Simulation summary

According to r2SCAN+rVV10, a surface W atom (bonded to 10 W, and to N of the adsorbate; 0.1 Å above the adsorbate-free surface's top heavy atom) beside intact adsorbed SiMe3(NHSiMe3) on pristine W(110) (adsorbate coverage of 0.88 per nm²) (remark: at best metastable, as a reacted form is lower) has a minimum W–W bond length of 2.75 angstrom, a longest W–W bond length of 3.20 angstrom and a W–N bond length to the adsorbate of 2.56 angstrom.